Simulation summary

CO2 (space group Pbcn), at 1 GPa by rVV10 -> calculated band gap 6.31 eV
Sn5SSe3Te (space group I4mm), -1% strain applied along the [001] axis by HSE03 (remark: doubtful: the gap is so narrow that the bands may be crossed or inverted) -> calculated band gap 0.07 eV